Q: What does r2SCAN give for tetragonal Ba2Rb2OTe2 (I4/mmm)?
A: The rigidity modulus is 13 GPa and the Young's modulus E is 33 GPa.